Relaxed structures from a DFT study of these cases:
- a Si dangling bond (backed by two N and one O) with Sb in place of the Si near the interface of Si4O5N2 on Si(001)
- a Si dangling bond (backed by two N and one O) near the interface of Si4O5N2 on Si(001)

They can include metastable forms and reference structures, such as a clean host or a free molecule. Learned potentials proposed many of the starting structures, and made any amorphous part.

A periodic cell (H5N22O54SbSi153, charge -1, net moment 1 μB), relaxed in HSE06:
235
Lattice="11.5491 0 0 0 11.5491 0 -0.5436 -0.5228 28.8671" pbc="T T T"
O 10.897 7.231 0.163
O 0.383 11.33 0.348
O 3.296 11.295 0.382
Si 10.29 11.397 0.532
Si 9.291 3.806 0.586
Si 2.182 3.556 0.697
O 5.157 5.993 0.652
Si 4.559 7.492 0.716
Si 4.929 11.188 0.708
Si 5.175 3.272 0.871
Si 9.458 7.407 0.998
Si 2.259 7.558 1.065
Si 1.834 11.332 1.162
Si 9.555 1.767 1.842
O 5.529 8.036 1.905
Si 9.539 9.544 1.967
Si 5.465 5.212 2.096
Si 1.777 5.506 2.073
Si 5.473 1.433 2.163
Si 9.369 5.489 2.242
Si 1.83 1.815 2.261
Si 1.803 9.402 2.415
Si 5.505 9.62 2.362
Si 7.574 1.709 3.282
Si 11.344 1.852 3.434
Si 7.392 5.588 3.448
Si 7.612 9.632 3.41
Si 3.634 5.548 3.543
Si 11.383 5.547 3.456
Si 11.316 9.441 3.531
Si 3.689 1.714 3.655
Si 3.659 9.546 3.791
Si 7.496 7.598 4.724
Si 7.578 -0.077 4.829
Si 7.492 3.635 4.756
Si 11.34 7.49 4.831
Si 11.348 11.44 4.793
Si 3.69 3.674 4.94
Si 11.367 3.694 4.882
Si 3.681 7.495 4.909
Si 3.626 11.445 5.075
Si 9.468 -0.106 6.204
Si 5.638 3.671 6.23
Si 9.406 3.697 6.181
Si 1.717 7.529 6.205
Si 9.398 7.531 6.156
Si 5.634 7.553 6.195
Si 5.651 11.429 6.223
Si 1.649 -0.111 6.263
Si 1.736 3.682 6.252
Si 1.699 9.48 7.535
Si 5.609 9.488 7.545
Si 9.437 9.483 7.518
Si 1.713 1.782 7.621
Si 5.62 1.767 7.597
Si 9.448 1.793 7.582
Si 1.736 5.628 7.589
Si 5.644 5.63 7.559
Si 9.413 5.63 7.552
Si 3.674 1.763 8.918
Si 7.528 1.77 8.944
Si 3.694 5.647 8.915
Si 11.349 5.642 8.93
Si 3.644 9.514 8.858
Si 7.523 9.507 8.901
Si 11.355 9.5 8.903
Si 11.358 1.79 8.965
Si 7.527 5.644 8.953
Si 3.657 7.622 10.238
Si 3.66 -0.155 10.275
Si -0.173 -0.148 10.311
Si 7.513 -0.146 10.312
Si -0.175 3.711 10.292
Si 3.685 3.691 10.251
Si 7.517 3.696 10.269
Si -0.17 7.604 10.264
Si 7.516 7.607 10.267
Si 1.775 3.683 11.624
Si 5.595 3.704 11.619
Si 9.434 3.67 11.601
Si 1.755 7.594 11.641
Si 5.57 7.687 11.597
Si 9.455 7.656 11.592
Si 1.771 -0.148 11.678
Si 5.561 -0.136 11.658
Si 9.448 -0.133 11.66
Si 5.51 5.719 12.825
Si 9.455 5.668 12.78
Si 1.77 5.623 12.936
Si 1.768 1.783 13.041
Si 5.565 1.787 13.01
Si 9.443 1.781 13.023
Si 1.81 9.492 13.074
Si 5.62 9.548 13.099
Si 9.454 9.527 13.055
Si 7.498 5.818 13.988
Si -0.233 5.531 14.153
Si 3.69 5.676 14.317
Si -0.176 1.735 14.386
Si 7.493 1.754 14.357
Si 3.683 1.851 14.439
Si -0.151 9.489 14.388
Si 3.723 9.491 14.515
Si 7.569 9.653 14.491
Si 7.32 3.908 15.226
Si -0.128 7.424 15.486
Si 7.525 7.567 15.552
Si -0.292 3.698 15.661
Si -0.133 -0.168 15.812
Si 3.772 -0.068 15.797
Si 3.601 3.827 15.793
Si 3.744 7.498 15.846
Si 7.666 0.009 16.02
Si 9.09 3.913 16.651
Si 9.486 7.105 16.73
Si 5.648 4.462 16.785
Si 1.583 4.439 16.948
Si 5.789 6.816 16.93
Si 1.682 6.936 16.883
Si 1.808 0.248 17.027
H 1.782 1.744 16.961
Si 5.637 0.001 17.273
N 9.316 5.455 17.377
Si 9.728 0.025 17.477
O 8.378 2.73 17.604
O 1.414 7.895 18.196
O 5.379 10.15 18.154
N 5.75 1.361 18.339
O 6.195 3.977 18.275
O 1.373 3.774 18.4
N 9.756 7.675 18.354
O 9.497 10.273 18.417
Si 6.996 2.578 18.486
O 6.315 7.014 18.476
O 10.294 1.143 18.561
Si 9.709 6.056 18.913
Si 1.922 0.039 19.379
Si 9.419 8.977 19.376
O 11.136 5.565 19.452
O 3.459 8.735 19.527
Si 4.465 10.016 19.506
N 3.629 -0.032 19.649
Si 4.526 1.519 19.698
N 3.547 2.814 19.705
Si 1.852 8.436 19.655
Si 1.957 3.132 19.795
O 7.612 2.297 19.948
Si 7.165 7.098 19.857
N 1.11 1.523 19.967
N 7.843 8.692 19.988
N 1.243 10.052 20.034
Si 10.951 1.355 20.058
N 8.507 5.968 20.103
O 1.389 7.178 20.653
O 10.423 9.063 20.696
O 7.642 -0.3 20.818
Si 0.5 5.752 20.777
O 5.472 9.754 20.759
O 10.668 0.026 20.934
O 10.248 2.532 20.93
O 1.411 4.383 20.856
H 6.167 6.892 20.909
Si 7.147 1.238 21.09
Si 7.076 9.762 21.05
N 5.478 1.334 21.15
Si -0.049 10.218 21.156
Si 9.052 5.676 21.702
N 10.79 5.901 22.016
Si 9.298 2.699 22.249
O 8.681 4.184 22.189
O 8.039 1.691 22.364
Sb 4.498 0.217 22.518
O 8.101 6.685 22.557
O 7.32 9.246 22.583
O 0.565 10.321 22.675
Si 7.22 7.802 23.31
O 5.626 7.439 23.389
O 10.133 2.462 23.609
H 1.361 4.842 23.698
Si 10.961 6.151 23.712
O 4.074 1.736 23.793
O 10.767 7.728 24.095
Si 0.955 10.843 24.184
H 7.041 4.368 24.317
N 0.85 5.445 24.328
O 3.217 8.068 24.39
O 2.426 -0.104 24.507
O 9.645 5.521 24.45
O -0.043 0.485 24.6
Si 4.702 7.486 24.718
Si 10.441 1.633 24.95
N 7.812 7.724 24.924
Si 3.524 0.97 25.09
N 7.103 4.915 25.164
N 0.849 9.442 25.164
Si 8.373 6.058 25.3
O 4.607 5.99 25.376
Si 10.878 8.715 25.375
O 9.756 9.871 25.494
O 9.164 0.889 25.622
Si 2.179 8.476 25.591
O 4.759 0.107 25.698
N 5.363 8.569 25.879
O 10.996 2.697 26.025
Si 1.335 5.524 25.979
Si 7.044 8.791 26.06
N 7.244 10.517 26.095
O 2.962 1.942 26.249
Si 5.731 5.101 26.169
O 1.793 7.048 26.258
Si 8.874 10.99 26.281
O 2.477 4.472 26.435
O 10.865 7.866 26.744
O 2.949 9.331 26.718
Si 5.908 -0.161 26.795
N 5.087 3.639 26.827
N 8.855 6.11 26.932
N -0.018 5.207 27.004
Si 3.386 3.288 27.067
Si 4.442 9.04 27.237
O 6.45 1.241 27.402
Si -0.41 3.57 27.364
O 6.288 5.98 27.428
Si 10.439 6.458 27.424
O 7.458 8.326 27.566
Si 7.621 6.741 27.942
O 9.218 11.009 27.872
Si 6.053 2.722 27.971
N 5.129 10.422 28.017
O 0.706 2.829 28.253
O 9.869 3.558 28.331
O 4.348 7.819 28.272
O 7.413 3.399 28.52
H 1.2 7.264 28.574
N 3.177 3.01 28.787

A periodic cell (H5N22O54SbSi153, charge -2), relaxed in HSE06:
235
Lattice="11.5491 0 0 0 11.5491 0 -0.5436 -0.5228 28.8671" pbc="T T T"
O 10.897 7.228 0.161
O 0.391 11.326 0.334
O 3.298 11.292 0.374
Si 10.298 11.396 0.533
Si 9.292 3.802 0.586
Si 2.184 3.556 0.702
O 5.16 5.991 0.65
Si 4.561 7.489 0.714
Si 4.93 11.187 0.71
Si 5.175 3.271 0.874
Si 9.459 7.406 1.002
Si 2.263 7.555 1.068
Si 1.837 11.33 1.158
Si 9.557 1.763 1.84
O 5.536 8.038 1.894
Si 9.542 9.546 1.967
Si 5.468 5.209 2.096
Si 1.778 5.504 2.075
Si 5.474 1.431 2.162
Si 9.371 5.485 2.24
Si 1.831 1.812 2.258
Si 1.805 9.402 2.414
Si 5.509 9.62 2.362
Si 7.576 1.71 3.277
Si 11.346 1.848 3.432
Si 7.394 5.587 3.446
Si 7.615 9.631 3.409
Si 3.637 5.546 3.542
Si 11.384 5.546 3.456
Si 11.319 9.439 3.532
Si 3.69 1.714 3.653
Si 3.662 9.544 3.789
Si 7.499 7.597 4.726
Si 7.581 -0.076 4.827
Si 7.489 3.634 4.756
Si 11.339 7.488 4.835
Si 11.351 11.438 4.795
Si 3.689 3.672 4.941
Si 11.366 3.692 4.881
Si 3.679 7.494 4.91
Si 3.63 11.443 5.074
Si 9.47 -0.107 6.205
Si 5.637 3.674 6.231
Si 9.404 3.696 6.18
Si 1.717 7.529 6.207
Si 9.399 7.53 6.16
Si 5.635 7.554 6.194
Si 5.654 11.429 6.223
Si 1.653 -0.114 6.264
Si 1.735 3.682 6.252
Si 1.701 9.478 7.538
Si 5.609 9.489 7.544
Si 9.437 9.482 7.518
Si 1.713 1.782 7.619
Si 5.619 1.769 7.596
Si 9.447 1.793 7.58
Si 1.734 5.627 7.588
Si 5.639 5.631 7.558
Si 9.414 5.628 7.55
Si 3.673 1.764 8.919
Si 7.527 1.771 8.943
Si 3.691 5.65 8.918
Si 7.525 5.646 8.949
Si 11.349 5.641 8.93
Si 3.645 9.513 8.862
Si 7.523 9.508 8.902
Si 11.354 9.501 8.904
Si 11.357 1.789 8.964
Si 3.655 7.621 10.243
Si 3.658 -0.154 10.279
Si -0.176 -0.147 10.313
Si 7.51 -0.146 10.313
Si -0.174 3.711 10.292
Si 3.682 3.692 10.252
Si 7.513 3.698 10.267
Si -0.172 7.603 10.264
Si 7.515 7.607 10.266
Si 1.773 3.683 11.625
Si 5.593 3.706 11.618
Si 9.431 3.671 11.597
Si 1.752 7.596 11.642
Si 5.571 7.688 11.598
Si 9.454 7.657 11.59
Si 1.768 -0.146 11.679
Si 5.559 -0.134 11.659
Si 9.444 -0.132 11.66
Si 5.51 5.719 12.826
Si 9.454 5.668 12.778
Si 1.769 5.624 12.936
Si 1.766 1.784 13.043
Si 5.561 1.789 13.011
Si 9.439 1.784 13.02
Si 1.806 9.494 13.074
Si 5.617 9.549 13.1
Si 9.45 9.527 13.055
Si 7.498 5.818 13.99
Si -0.235 5.533 14.154
Si 3.689 5.677 14.32
Si -0.181 1.738 14.384
Si 7.491 1.756 14.358
Si 3.682 1.853 14.442
Si -0.156 9.491 14.387
Si 3.719 9.492 14.516
Si 7.567 9.653 14.493
Si 7.318 3.909 15.23
Si -0.132 7.427 15.486
Si 7.521 7.567 15.553
Si -0.294 3.7 15.66
Si -0.141 -0.163 15.808
Si 3.768 -0.067 15.8
Si 3.601 3.828 15.797
Si 3.741 7.499 15.848
Si 7.662 0.009 16.017
Si 9.09 3.914 16.652
Si 9.483 7.108 16.729
Si 5.649 4.462 16.792
Si 1.58 4.441 16.945
Si 5.787 6.815 16.932
Si 1.679 6.937 16.881
Si 1.801 0.249 17.024
H 1.773 1.745 16.966
Si 5.636 0.004 17.27
N 9.314 5.457 17.379
Si 9.724 0.029 17.475
O 8.383 2.734 17.61
O 1.409 7.895 18.198
O 5.39 10.15 18.153
N 5.751 1.366 18.334
O 6.2 3.978 18.282
O 1.365 3.78 18.401
N 9.751 7.678 18.355
O 9.497 10.276 18.418
Si 6.999 2.577 18.49
O 6.313 7.016 18.479
O 10.292 1.143 18.563
Si 9.707 6.06 18.913
Si 1.922 0.041 19.375
Si 9.416 8.981 19.377
O 11.133 5.57 19.454
O 3.459 8.737 19.52
Si 4.466 10.02 19.499
N 3.629 -0.029 19.62
Si 4.525 1.522 19.694
N 3.545 2.818 19.692
Si 1.852 8.439 19.652
Si 1.956 3.134 19.791
Si 7.165 7.103 19.858
N 1.11 1.526 19.964
O 7.618 2.291 19.95
N 7.842 8.695 19.992
N 1.244 10.055 20.033
Si 10.952 1.356 20.057
N 8.506 5.971 20.105
O 1.39 7.182 20.654
O 10.424 9.066 20.696
O 7.646 -0.3 20.816
Si 0.501 5.755 20.776
O 5.47 9.75 20.753
O 10.673 0.029 20.937
O 10.252 2.533 20.932
O 1.411 4.387 20.855
H 6.168 6.894 20.912
Si 7.141 1.234 21.095
N 5.476 1.337 21.14
Si 7.071 9.767 21.055
Si -0.046 10.219 21.156
Si 9.052 5.676 21.702
N 10.79 5.902 22.017
Si 9.298 2.697 22.247
O 8.683 4.184 22.187
O 8.04 1.69 22.364
Sb 4.511 0.204 22.523
O 8.101 6.679 22.561
O 7.325 9.239 22.583
O 0.563 10.315 22.677
Si 7.221 7.8 23.31
O 5.627 7.435 23.39
O 10.132 2.462 23.61
H 1.359 4.838 23.698
Si 10.961 6.149 23.713
O 4.063 1.744 23.796
O 10.766 7.726 24.096
Si 0.961 10.842 24.183
H 7.043 4.362 24.32
N 0.851 5.444 24.328
O 3.218 8.064 24.391
O 2.426 -0.11 24.526
O 9.646 5.518 24.451
O -0.043 0.483 24.592
Si 4.703 7.485 24.72
Si 10.444 1.632 24.948
N 7.812 7.723 24.924
Si 3.526 0.974 25.089
N 7.103 4.914 25.165
N 0.849 9.439 25.162
Si 8.373 6.057 25.301
O 4.609 5.989 25.378
Si 10.878 8.715 25.374
O 9.757 9.871 25.492
O 9.168 0.888 25.623
Si 2.18 8.476 25.591
O 4.756 0.115 25.712
N 5.364 8.569 25.879
O 11.003 2.695 26.022
Si 1.336 5.523 25.98
Si 7.045 8.792 26.06
N 7.245 10.517 26.097
Si 5.732 5.098 26.172
O 2.957 1.943 26.252
O 1.791 7.048 26.257
Si 8.875 10.989 26.283
O 2.48 4.474 26.435
O 10.865 7.866 26.743
O 2.951 9.331 26.716
Si 5.909 -0.16 26.798
N 5.089 3.637 26.827
N 8.856 6.109 26.931
N -0.018 5.205 27.002
Si 3.386 3.286 27.069
Si 4.443 9.039 27.238
O 6.457 1.24 27.407
Si -0.408 3.567 27.363
O 6.291 5.981 27.427
Si 10.44 6.457 27.425
O 7.46 8.326 27.565
Si 7.624 6.742 27.945
O 9.222 11.006 27.872
Si 6.053 2.72 27.976
N 5.133 10.417 28.019
O 0.71 2.833 28.253
O 9.865 3.549 28.321
O 4.343 7.811 28.264
O 7.413 3.402 28.518
H 1.203 7.262 28.577
N 3.178 3.011 28.787

A periodic cell (H5N22O54SbSi153, charge -3, net moment 1 μB), relaxed in HSE06:
235
Lattice="11.5491 0 0 0 11.5491 0 -0.5436 -0.5228 28.8671" pbc="T T T"
O 10.896 7.227 0.16
O 0.402 11.314 0.302
O 3.297 11.284 0.353
Si 10.312 11.392 0.535
Si 9.291 3.792 0.589
O 5.163 5.987 0.642
Si 2.191 3.554 0.706
Si 4.56 7.483 0.708
Si 4.927 11.187 0.713
Si 5.179 3.268 0.879
Si 9.461 7.405 1.013
Si 2.265 7.548 1.071
Si 1.839 11.324 1.147
Si 9.558 1.753 1.834
O 5.552 8.045 1.864
Si 9.545 9.548 1.968
Si 5.472 5.206 2.094
Si 1.778 5.497 2.075
Si 5.477 1.425 2.157
Si 1.831 1.806 2.249
Si 9.37 5.476 2.239
Si 1.808 9.4 2.411
Si 5.517 9.618 2.357
Si 7.579 1.71 3.264
Si 11.348 1.842 3.424
Si 7.393 5.586 3.446
Si 7.62 9.628 3.407
Si 3.639 5.542 3.538
Si 11.383 5.544 3.452
Si 11.323 9.435 3.533
Si 3.692 1.712 3.644
Si 3.669 9.538 3.783
Si 7.504 7.595 4.731
Si 7.587 -0.075 4.822
Si 7.482 3.63 4.757
Si 11.338 7.484 4.84
Si 11.355 11.434 4.796
Si 3.688 3.669 4.939
Si 11.363 3.687 4.876
Si 3.679 7.49 4.913
Si 3.638 11.439 5.067
Si 9.473 -0.11 6.205
Si 1.732 3.683 6.249
Si 5.634 3.679 6.235
Si 9.401 3.695 6.176
Si 1.718 7.529 6.211
Si 9.401 7.529 6.166
Si 5.637 7.555 6.196
Si 5.66 11.43 6.222
Si 1.661 11.43 6.261
Si 9.418 5.625 7.546
Si 1.705 9.476 7.539
Si 5.61 9.49 7.543
Si 9.437 9.481 7.516
Si 1.715 1.781 7.614
Si 5.617 1.77 7.593
Si 9.447 1.792 7.574
Si 1.732 5.625 7.586
Si 5.633 5.631 7.557
Si 3.672 1.765 8.918
Si 7.527 1.772 8.939
Si 7.526 5.646 8.945
Si 11.349 5.64 8.931
Si 3.688 5.654 8.921
Si 3.648 9.512 8.868
Si 7.525 9.51 8.902
Si 11.354 9.503 8.904
Si 11.357 1.788 8.959
Si 3.657 -0.153 10.282
Si -0.179 -0.144 10.314
Si 7.508 -0.144 10.313
Si -0.17 3.71 10.293
Si 3.682 3.694 10.254
Si 7.513 3.698 10.265
Si -0.173 7.606 10.266
Si 3.652 7.621 10.252
Si 7.515 7.607 10.268
Si 1.774 3.684 11.626
Si 5.593 3.709 11.616
Si 9.433 3.671 11.596
Si 1.75 7.601 11.641
Si 5.571 7.69 11.597
Si 9.453 7.662 11.591
Si 1.764 -0.142 11.678
Si 5.558 -0.13 11.658
Si 9.442 -0.127 11.661
Si 5.511 5.721 12.825
Si 9.455 5.671 12.777
Si 1.766 5.628 12.934
Si 1.766 1.785 13.045
Si 5.56 1.792 13.008
Si 9.437 1.785 13.025
Si 1.804 9.498 13.07
Si 9.447 9.533 13.057
Si 5.615 9.553 13.099
Si 7.499 5.82 13.992
Si -0.235 5.536 14.158
Si 3.687 5.684 14.318
Si -0.18 1.742 14.39
Si 7.488 1.76 14.361
Si 3.683 1.858 14.442
Si -0.155 9.494 14.389
Si 3.716 9.497 14.516
Si 7.563 9.656 14.498
Si 7.315 3.912 15.234
Si -0.132 7.431 15.488
Si 7.519 7.569 15.556
Si -0.294 3.704 15.667
Si -0.142 -0.163 15.813
Si 3.771 -0.062 15.8
Si 3.599 3.834 15.792
Si 3.739 7.506 15.848
Si 7.662 0.011 16.02
Si 9.088 3.916 16.653
Si 9.482 7.112 16.726
Si 5.644 4.468 16.788
Si 1.583 4.449 16.946
Si 5.784 6.817 16.929
Si 1.679 6.939 16.879
Si 1.803 0.254 17.025
H 1.771 1.75 16.993
Si 5.635 0.006 17.272
N 9.31 5.46 17.383
Si 9.722 0.03 17.473
O 8.379 2.742 17.626
O 1.411 7.897 18.203
O 5.38 10.157 18.169
O 6.185 3.979 18.287
N 5.747 1.361 18.354
O 1.388 3.79 18.41
N 9.754 7.678 18.36
O 9.498 10.282 18.431
Si 6.991 2.584 18.492
O 6.308 7.019 18.484
O 10.286 1.145 18.571
Si 9.707 6.06 18.911
Si 1.918 0.042 19.372
Si 9.418 8.981 19.377
O 11.131 5.565 19.459
O 3.457 8.738 19.542
Si 4.463 10.021 19.512
N 3.624 -0.03 19.664
Si 4.526 1.519 19.706
N 3.547 2.814 19.736
Si 1.848 8.439 19.655
Si 1.957 3.136 19.799
Si 7.164 7.101 19.855
N 1.108 1.528 19.971
O 7.603 2.304 19.96
N 7.843 8.694 19.993
N 1.24 10.055 20.037
Si 10.949 1.358 20.059
N 8.506 5.97 20.106
O 1.386 7.182 20.66
O 10.419 9.068 20.705
O 7.643 -0.299 20.827
Si 0.498 5.755 20.779
O 5.47 9.757 20.768
O 10.67 0.033 20.945
O 10.247 2.535 20.936
O 1.408 4.387 20.867
H 6.172 6.896 20.914
Si 7.144 1.238 21.095
Si 7.075 9.762 21.054
N 5.476 1.328 21.162
Si -0.05 10.221 21.157
Si 9.05 5.678 21.701
N 10.787 5.902 22.018
O 8.68 4.186 22.192
Si 9.297 2.7 22.252
O 8.038 1.692 22.369
Sb 4.498 0.205 22.523
O 8.101 6.686 22.558
O 7.32 9.246 22.587
O 0.565 10.321 22.676
Si 7.221 7.801 23.312
O 5.627 7.436 23.386
O 10.131 2.461 23.612
H 1.359 4.843 23.692
Si 10.96 6.15 23.714
O 4.073 1.73 23.788
O 10.767 7.728 24.091
Si 0.955 10.842 24.185
H 7.047 4.365 24.315
N 0.849 5.444 24.325
O 9.643 5.52 24.449
O 3.219 8.06 24.382
O 2.425 -0.103 24.504
O -0.043 0.485 24.598
Si 4.704 7.482 24.718
N 7.812 7.723 24.923
Si 10.44 1.633 24.955
Si 3.527 0.968 25.092
N 7.104 4.915 25.16
N 0.849 9.438 25.158
Si 8.373 6.058 25.305
O 4.611 5.984 25.37
Si 10.877 8.714 25.375
O 9.758 9.872 25.485
O 9.163 0.883 25.618
Si 2.182 8.473 25.585
O 4.76 0.1 25.691
N 5.363 8.568 25.873
O 10.999 2.697 26.023
Si 1.336 5.519 25.979
Si 7.043 8.789 26.062
N 7.244 10.513 26.089
O 2.963 1.944 26.241
Si 5.734 5.096 26.172
O 1.793 7.046 26.248
Si 8.874 10.985 26.287
O 2.482 4.469 26.422
O 10.866 7.863 26.739
O 2.953 9.336 26.699
Si 5.906 -0.167 26.797
N 5.09 3.635 26.82
N 8.858 6.112 26.93
N -0.018 5.205 26.997
Si 3.39 3.287 27.073
Si 4.44 9.035 27.237
O 6.448 1.238 27.387
Si -0.404 3.567 27.37
O 6.295 5.984 27.419
Si 10.441 6.455 27.428
O 7.459 8.324 27.563
O 9.223 11 27.868
Si 6.054 2.716 27.978
Si 7.627 6.74 27.953
N 5.13 10.413 28.011
O 0.727 2.837 28.239
O 4.328 7.795 28.241
O 9.871 3.549 28.325
O 7.427 3.393 28.49
H 1.207 7.26 28.578
N 3.184 3.008 28.78
